gaseous SiCl2(NCMe), name: (acetonitrile)dichlorosilicon / G0W0@ωB97X-D3(BJ)//ωB97X-D3(BJ) (remark: not checked against measurements) / binding energy of occupied level 12 (counted from the highest, with levels of like energy grouped): 23.8 eV / binding energy of occupied level 13 (counted from the highest, with levels of like energy grouped): 24.5 eV / binding energy of occupied level 14 (counted from the highest, with levels of like energy grouped): 26.4 eV / binding energy of occupied level 15 (counted from the highest, with levels of like energy grouped): 30.7 eV